DFT results

Within r²SCAN, cubic Ru₂ZrSi [Fm3̄m, #225] is found to have an energy of formation of -0.8 eV/atom.

LiMnO(PO4) [C2/c] was studied in r²SCAN, where its net moment equals 0.0 μB/atom.

orthorhombic LaPd₂Ga [Pnma, #62] was studied in r²SCAN, where its density equals 8.81 g/cm³, its energy above competing phases equals -23 meV/atom, its cohesive energy equals 4.64 eV/atom and its states at Fermi level equals 0.46 per eV per atom.

Within HSE, NaReN2 [P63/mmc] is found to have a calculated least direct gap of 2.62 eV.